Calculated properties

We ran DFT (r2SCAN) on MgIrPtIn (space group F-43m) and found that its states at Fermi level with spin-orbit coupling is 0.46 per eV per atom.